{"formula": "unpassivated (110) face of rutile-structured SnO2", "case": "ordered monolayer of the thiol C11H24OS (R-SH → RS* + H*, R = 11-hydroxyundecyl, H* on a surface anion), 2.33 molecules per square nanometre, with 1 in the computational cell", "xc": "BEEF-vdW on rev-vdW-DF2 geometries", "remark": "this kind of calculation missed its lab check; sensitive to the slab's thickness; such changes were mostly too negative", "change in work function on coating (the step in the vacuum level, with no band bending) [eV]": -0.23}
{"formula": "bare Cu(100)", "case": "ordered monolayer of the phosphonic acid C6H6F9O3P (R-PO(OH)2 → RPO3H* + ½ H2, R = 1H,1H,2H,2H-perfluorohexyl), 3.16 molecules per nm², 1 per cell", "xc": "r2SCAN+rVV10 on rev-vdW-DF2 geometries", "remark": "this kind of calculation missed its lab check; such changes were mostly too negative", "change in work function on coating [eV]": -0.42}
{"formula": "clean Al(111)", "case": "ordered monolayer of the sulfonic acid C8H18O3S (R-SO3H → RSO3* + ½ H2, R = octyl), 4.84 molecules per square nanometre, with 1 in the computational cell", "xc": "optB88-vdW on rev-vdW-DF2 geometries", "remark": "this kind of calculation missed its lab check; such changes were mostly too negative; noisy by about 0.05 eV; a thicker slab binds a little more weakly", "change in work function on coating [eV]": -1.92}
{"formula": "unpassivated (110) face of rutile-structured TiO2", "case": "ordered monolayer of the thiol C2H6S (R-SH → RS* + H*, R = ethyl, H* on a surface anion), 2.61 molecules per square nanometre, with 1 in the computational cell", "xc": "optB88-vdW on rev-vdW-DF2 geometries", "remark": "this kind of calculation missed its lab check; sensitive to the slab's thickness; such changes were mostly too negative; protons moved, so the layer isn't quite the equation's product", "change in work function on coating (the step in the vacuum level, with no band bending) [eV]": -1.45}